BEEF-vdW gives a phosphorus-for-sulfur substitution (P_S) (site 3 of 3) in Ta₄MoS₃Se₇ (Cm, monoclinic) (1 in 9) a density of states within about 0.4 eV of the Fermi energy of 0.545 states/eV per atom.
HISS predicts that Ga substituting for Zn in Cu4Zn3 (R-3) (1 in 12) has a density of states within about 0.4 eV of the Fermi energy of 0.206 states/eV per atom.
LDA (VWN) predicts that a substitutional indium atom (In_Au) in fcc Au (1 in 27) (remark: doubtful) has a density of states within about 0.4 eV of the Fermi energy of 0.275 states/eV per atom.
DFT-PBEsol predicts that Cd4Au4In3Sn (P-43m) has a density of states within about 0.4 eV of the Fermi energy of 0.340 states/eV per atom.
DFT-r2SCAN predicts that Yb₂GdIn₃ (P3̄m1, trigonal) (remark: 4f moments left out) has a density of states within about 0.4 eV of the Fermi energy of 0.466 states/eV per atom, an electron spin polarization in an energy window around EF of 1.83 % and a maximum local spin moment of 6.888 μ_B.
DFT (LDA) predicts that MoPAs (C2/m, monoclinic) has a density of states within about 0.4 eV of the Fermi energy of 0.329 states/eV per atom.
DFT-r2SCAN gives a neutral carbon vacancy (V_C) in Ti₂GaC (R3̄m, rhombohedral) (28-atom cell) a density of states within about 0.4 eV of the Fermi energy of 0.484 states/eV per atom.
DFT-PBEsol predicts that neutral hafnium on the tantalum site (Hf_Ta) in HfTa₂Nb₃N₆ (P6̄m2, hexagonal) (48-atom cell) has a density of states within about 0.4 eV of the Fermi energy of 0.243 states/eV per atom.
DFT-PBEsol predicts that a neutral phosphorus vacancy (V_P) in LiEuPSe₄ (Ama2, orthorhombic) (28-atom cell) has a density of states within about 0.4 eV of the Fermi energy of 1.334 states/eV per atom, an electron spin polarization in an energy window around EF of 98.70 %, a net μ_spin per cell of 27 μ_B and a maximum local spin moment of 6.705 μ_B.
DFT-PBEsol predicts that a neutral silicon vacancy (V_Si) (next to 4 Co, 2 Ni and 2 Si) in Co₂Ni₂GeSi₃ (Pm, monoclinic) (32-atom cell) has a density of states within about 0.4 eV of the Fermi energy of 0.461 states/eV per atom.
optPBE-vdW gives Hf₄GaSnN₂ (P6̄m2, hexagonal) a density of states within about 0.4 eV of the Fermi energy of 0.371 states/eV per atom.
DFT-PBEsol predicts that a rhenium-for-titanium substitution (Re_Ti) (site 1 of 2) in TiAl₃ (I4/mmm, tetragonal) (12.5% Re) has a density of states within about 0.4 eV of the Fermi energy of 0.446 states/eV per atom.
vdW-DF-cx predicts that a germanium-for-indium substitution (Ge_In) in Pt₇In (Fm3̄m, cubic) (1 in 4) has a density of states within about 0.4 eV of the Fermi energy of 1.030 states/eV per atom.
DFT-r2SCAN predicts that a germanium-for-arsenic substitution (Ge_As) in BaPt₂As₂ (I4/mmm, tetragonal) (1 in 10) has a density of states within about 0.4 eV of the Fermi energy of 0.422 states/eV per atom.
DFT-PBEsol gives a potassium-for-barium substitution (K_Ba) (site 2 of 4) in Ba₇Al₁₃ (P3̄m1, trigonal) (1 in 14) a density of states within about 0.4 eV of the Fermi energy of 0.475 states/eV per atom.
WC predicts that HfIr₂Ga (Fmmm, orthorhombic) has a density of states within about 0.4 eV of the Fermi energy of 0.232 states/eV per atom.
HISS gives ScTa₁₁Nb₂₀C₁₆ (P3m1, trigonal) a density of states within about 0.4 eV of the Fermi energy of 0.215 states/eV per atom.
DFT-HSE06 gives a neutral Ba vacancy in Ba6AgN (R-3) (32-atom cell) a density of states within about 0.4 eV of the Fermi energy of 0.880 states/eV per atom.
DFT-r2SCAN gives neutral cobalt on the phosphorus site (Co_P) (next to 9 Co) in Nb₂Co₁₂P₇ (P6̄, hexagonal) (42-atom cell) a density of states within about 0.4 eV of the Fermi energy of 0.495 states/eV per atom, an electron spin polarization in an energy window around EF of 4.29 %, a net μ_spin per cell of 18.33 μ_B and a maximum local spin moment of 1.988 μ_B.
rVV10 gives Nb₈Se₃S (I4mm, tetragonal) a density of states within about 0.4 eV of the Fermi energy of 0.652 states/eV per atom, a Hill-averaged shear modulus GH of 43.06 GPa, a VRH Young's modulus of 109.0 GPa, a mixing energy relative to Nb₂Se and Nb₂S in the P4/nmm structure of 2.020 meV atom⁻¹ and a ν_VRH of 0.266.
v2-sregTM gives a neutral nickel vacancy (V_Ni) (site 2 of 2) in G-phase Ti₆Ni₇Al₁₆ (29-atom cell) a density of states within about 0.4 eV of the Fermi energy of 0.445 states/eV per atom.
DFT-r2SCAN predicts that LaFeCN (P4/nmm, tetragonal) has a density of states within about 0.4 eV of the Fermi energy of 0.399 states/eV per atom.
DFT (LDA) gives a zinc-for-indium substitution (Zn_In) in RhPdCuIn (F4̄3m, cubic) (25% Zn) (remark: doubtful) a density of states within about 0.4 eV of the Fermi energy of 0.516 states/eV per atom.
DFT-PBEsol predicts that a zirconium-for-calcium substitution (Zr_Ca) in CaNi₃Al₂ (P6/mmm, hexagonal) (1 in 6) has a density of states within about 0.4 eV of the Fermi energy of 0.496 states/eV per atom.